[TPSS] ZrTiVN3 (space group P3m1), neutral N vacancy (next to 3 V and 3 Zr), 24-atom cell, from the pure elements (remark: doubtful: it includes the strain energy of another functional's geometry): E_f = 2.06 eV
[r2SCAN+rVV10] CsFeS2 (space group Imm2, orthorhombic), neutral Fe vacancy defect (Vac_Fe), 32 atoms per supercell, pure elements as reference (remark: doubtful: it includes the strain energy of another functional's geometry): E_f = 4.34 eV
[SevenNet-l3i5 (machine-learned potential)] chalcopyrite magnesium silicon arsenide (space group I-42d, tetragonal), neutral interstitial Si (Si_i), 32 atoms per supercell, pure elements as reference: E_f = 1.86 eV
[PET-OMat-S (machine-learned potential)] W3MoTe8 (space group P-6m2), neutral W vacancy (site 2 of 2), 36-atom cell, from the pure elements (remark: doubtful: it includes the strain energy of another functional's geometry): E_f = 2.12 eV
[PET-MAD-S 1.6+D3(BJ) (machine-learned potential)] chalcopyrite CGSe, neutral Ga vacancy defect (Vac_Ga), 32 atoms per supercell, pure elements as reference: E_f = 2.54 eV
[PET-OMat-S (machine-learned potential)] HfPtSi (space group Pnma), neutral Si vacancy, 24-atom cell, from the pure elements: E_f = 2.37 eV
[DFT (PBE)] gallium monophosphide, neutral Ga vacancy defect (Vac_Ga), supercell of 32 atoms, under gallium-rich conditions: E_f = 4.37 eV
[r2SCAN meta-GGA] zinc monosulfide (space group Cm, monoclinic), neutral antisite S on the Zn sublattice (S_Zn) (site 5 of 5), supercell of 30 atoms, under zinc-rich conditions: E_f = 6.37 eV
[DFT (PBEsol)] copper indium disulfide (space group P63/mmc, hexagonal), neutral interstitial In (In_i), 32 atoms per supercell, pure elements as reference (remark: doubtful): E_f = 0.11 eV
[PET-OMat-S (machine-learned potential)] MgMo4Al (space group C2/m, monoclinic), neutral antisite Mo on the Mg sublattice (Mo_Mg), 36 atoms per supercell, pure elements as reference: E_f = -0.58 eV
[DFT (PBEsol)] ordered Ge0.1Si0.9 (space group R3m, rhombohedral), neutral Si vacancy defect (Vac_Si) (site 7 of 9), supercell of 40 atoms, under germanium-rich conditions (remark: doubtful): E_f = 2.44 eV
[MACE-MPA-0 (machine-learned potential)] AlGa3B2P6 (space group Pm, monoclinic), neutral antisite P on the Ga sublattice (P_Ga) (site 3 of 3), 24 atoms per supercell, pure elements as reference: E_f = 1.10 eV
[PET-OMAD-S (machine-learned potential)] Pd4GeSi (space group P-6), neutral Si vacancy (site 1 of 2), 36-atom cell, from the pure elements: E_f = 2.78 eV
[DFT (PBE)] ordered W0.5Mo0.5N (space group P3m1, trigonal), neutral Mo vacancy defect (Vac_Mo) (site 2 of 2), 32 atoms per supercell, pure elements as reference: E_f = -0.46 eV
[MACE-MPA-0 (machine-learned potential)] ZrTiSe2Te2, neutral Te vacancy defect (Vac_Te) (next to 2 Ti and 1 Zr) in a sheet, 36 atoms per supercell, pure elements as reference: E_f = 1.11 eV
[MACE-MPA-0 (machine-learned potential)] ordered In0.375Al0.625N (space group P3m1, trigonal), neutral N vacancy defect (Vac_N) (site 1 of 8), 48 atoms per supercell, pure elements as reference: E_f = 3.65 eV
[MACE-MPA-0 (machine-learned potential)] NbTiS4 (space group P-6m2, hexagonal), neutral Nb vacancy defect (Vac_Nb), 24 atoms per supercell, pure elements as reference (remark: doubtful: it includes the strain energy of another functional's geometry): E_f = 5.63 eV
[DFT (PBE)] YCoGa5 (space group P4/mmm, tetragonal), neutral antisite Ga on the Y sublattice (Ga_Y), 28 atoms per supercell, pure elements as reference: E_f = 3.35 eV
[DFT (PBEsol)] SnSiO4 (space group Cmmm), neutral O vacancy (4-fold site), 24-atom cell, from the pure elements (remark: doubtful: a label or description may not fit the structure that was computed): E_f = 3.67 eV
[PET-OMat-S (machine-learned potential)] BaMg2Zn2Si3 (space group P-4m2, tetragonal), neutral antisite Si on the Mg sublattice (Si_Mg), 32 atoms per supercell, pure elements as reference: E_f = 0.75 eV
[DFT (PBEsol)] gallium(III) antimonide (space group P3m1, trigonal), neutral antisite Ga on the Sb sublattice (Ga_Sb), supercell of 36 atoms, under antimony-rich conditions (remark: doubtful): E_f = 1.20 eV
[DFT (PBEsol)] silicon(IV) oxide (space group P1, triclinic), neutral Si vacancy defect (Vac_Si) (site 3 of 4), supercell of 24 atoms, under silicon-rich conditions: E_f = 14.40 eV
[SCAN] Ru4Ge3Si (space group R3), neutral Ru-on-Si antisite, 32-atom cell, from the pure elements (remark: doubtful: it includes the strain energy of another functional's geometry): E_f = 3.00 eV
[MACE-MPA-0 (machine-learned potential)] CdZnSSe (space group P3m1, trigonal), neutral antisite Cd on the S sublattice (Cd_S), 36 atoms per supercell, pure elements as reference: E_f = 2.83 eV
[optB88-vdW] WTaS2Se2 (space group P3m1, trigonal), neutral antisite Se on the Ta sublattice (Se_Ta), 24 atoms per supercell, pure elements as reference (remark: doubtful: it includes the strain energy of another functional's geometry): E_f = 4.96 eV
[DFT (PBE)] ordered ZnSe0.5Te0.5 (space group P3m1, trigonal), neutral Zn vacancy defect (Vac_Zn) (next to 3 Se and 1 Te), 36 atoms per supercell, pure elements as reference (remark: doubtful: it includes the strain energy of another functional's geometry): E_f = 2.03 eV
[DFT (PBE)] Ba3HfTi2O9 (space group Cmm2, orthorhombic), neutral interstitial Cu (Cu_i), 30 atoms per supercell, pure elements as reference (remark: doubtful: it includes the strain energy of another functional's geometry): E_f = 5.23 eV
[r2SCAN meta-GGA] Sr2MgReO6 (space group Fm-3m), neutral Mg vacancy, 40-atom cell, from the pure elements: E_f = 4.66 eV
[r2SCAN+D3(BJ)-ATM] theta-aluminum(III) oxide (space group C2/m, monoclinic), neutral Al vacancy defect (Vac_Al) (6-fold site), supercell of 30 atoms, under aluminum-rich conditions: E_f = 13.49 eV
[PET-OMat-S (machine-learned potential)] ordered MoS1.25Se0.75 (space group P3m1, trigonal), neutral S vacancy defect (Vac_S) (site 4 of 5), 36 atoms per supercell, pure elements as reference (remark: doubtful: it includes the strain energy of another functional's geometry): E_f = 2.88 eV
[DFT (PBE)] palladium, neutral interstitial C (C_i), 27 atoms per supercell, pure elements as reference: E_f = 0.54 eV
[SCAN] Ta4CN (space group P-3m1, trigonal), neutral N vacancy defect (Vac_N), 24 atoms per supercell, pure elements as reference (remark: doubtful: it includes the strain energy of another functional's geometry): E_f = 3.20 eV